- YTaGe (#139): r2SCAN meta-GGA V/N 21 Å3/atom
- Sc₂Ni₂In (#127): r2SCAN meta-GGA interband ε_2 at 0.5 eV 94, interband ε_2 at 0.75 eV 55, interband ε_2 at 1 eV 43, interband ε_2 at 1.25 eV 30, interband ε_2 at 1.5 eV 20, interband ε_2 at 2 eV 18
- CoRhZnAl (#216): r2SCAN meta-GGA bulk modulus B_0 169 GPa
- Pd₂AuF₈ (#12): r2SCAN meta-GGA mean Pd Bader volume 12.8 Å^3, mean Au Bader volume 18.1 Å^3, mean F Bader volume 14.2 Å^3
- CuAu-I-type MnPd: r2SCAN meta-GGA Mn 3d orbital occupancy per atom 5.4, barycentre of the filled part of the Mn 3d band referenced to the Fermi energy -3.96 eV, Pd 4d orbital occupancy per atom 9.4, barycentre of the filled part of the Pd 4d band referenced to the Fermi energy -3.86 eV
- Y₂Cu₄InGe₃ (#115): r2SCAN meta-GGA L* value 77, CIELAB a* -2, CIE 1976 b* coordinate 1, CIELAB chroma C* 3
- LaZnSnH (#129): r2SCAN meta-GGA Bader partial charge averaged over La sites 1.57 e, Bader partial charge averaged over Zn sites -0.07 e, Bader partial charge averaged over Sn sites -0.83 e, Bader partial charge averaged over H sites -0.67 e
- Yb₂PdGe₆ (#64): r2SCAN meta-GGA real part of the dielectric function at 633 nm 7.3, imaginary part of the dielectric function at 633 nm 22
- schafarzikite-type MnSb₂O₄: r2SCAN+U zz component of the Mn electric-field-gradient tensor in its principal axis system 3.47 ×10²¹ V/m², η_Q(Mn) 0.50, Mn quadrupolar coupling constant C_Q (absolute value) 27.7 MHz, maximum manganese nuclear quadrupole resonance (NQR) frequency 7.96 MHz, zz component of the Sb electric-field-gradient tensor in its principal axis system -38.1 ×10²¹ V/m², η_Q(Sb) 0.09
- ordered Ba₀.₂₅Sr₀.₇₅O (#221): r2SCAN meta-GGA n-type DOS effective mass 1.2 m₀, CB effective density of states at 300 K 3.3e+19 cm^-3, energy of the next conduction band above the lowest one 0.00 eV, hole effective mass 0.94 m₀, density of states effective mass of holes 5.8 m₀, effective density of states in the valence band at 300 K 3.5e+20 cm^-3
- SrLaAuTe₃ (#11): r2SCAN+rVV10 La 5d orbital occupancy per atom 1.9, La 4f orbital occupancy per atom 0.2, mean energy of the filled lanthanum 4f states measured from the valence band edge -1.53 eV, Au 5d orbital occupancy per atom 9.8, mean energy of the filled gold 5d states measured from the valence band edge -3.99 eV, Te 5s orbital occupancy per atom 1.8
- Cs₄NaCr₃Br₁₂ (#229): r2SCAN+U+rVV10 V/N 31 Å3/atom
- C₂H₆AlCl₃Se (#57): r2SCAN+rVV10 Bader partial charge averaged over Al sites 2.41 e, Bader partial charge averaged over C sites -0.23 e, Bader partial charge averaged over H sites 0.09 e, Bader partial charge averaged over Se sites -0.01 e, Bader partial charge averaged over Cl sites -0.82 e
- Cu2ScCrO4 (P-3m1): r2SCAN+U n-type DOS effective mass 2.3 m₀, CB effective density of states at 300 K 8.5e+19 cm^-3, splitting between the lowest CB and the next like-spin CB 0.84 eV, energy distance to the bottom of the conduction band of opposite spin 0.53 eV, hole effective mass 3.2 m₀, density of states effective mass of holes 12 m₀
- La₄Y₁₅Sc (#123): r2SCAN meta-GGA density of states at the Fermi level 0.74 per eV per atom
- SrYPuO₆ (#163): r2SCAN meta-GGA conduction-band effective mass 19.00 m₀
- Zr₂ZnIn₃ (#65): r2SCAN meta-GGA density of states at the Fermi level 0.41 per eV per atom
- VRu4Ga3 (I4/mmm): r2SCAN meta-GGA interband ε_2 at 0.5 eV 18, interband ε_2 at 0.75 eV 17, interband ε_2 at 1 eV 18, interband ε_2 at 1.25 eV 20, interband ε_2 at 1.5 eV 30, interband ε_2 at 2 eV 30
- LaAu₇Ga₅ (#44): r2SCAN meta-GGA Bader partial charge averaged over La sites 1.67 e, Bader partial charge averaged over Au sites -0.59 e, Bader partial charge averaged over Ga sites 0.50 e
- Cu₃Pt₃Se₈ (#166): HSE06 hybrid DFT calculated electronic band gap 0.0 eV
- Ti₄InC₂Sb (#187): r2SCAN meta-GGA real part of the dielectric function at 633 nm -3.0, imaginary part of the dielectric function at 633 nm 18
- Na₃EuF₆ (#148): r2SCAN meta-GGA magnetization 0.46 T
- Cs2ZrTe3O12 (R-3m): r2SCAN meta-GGA V/N 15 Å3/atom
- HfZrIn (I4mm): r2SCAN meta-GGA bare intraband plasma frequency ħω_p 3.77 eV, lowest unscreened intraband plasma energy over electric-field directions 1.61 eV, lowest plasmon excitation energy 14.83 eV, solar absorptance of an opaque sample 45 %, visible light transmission (VLT) through a 10 nm film 20 %, spectral extent of optical hyperbolicity 0.09 eV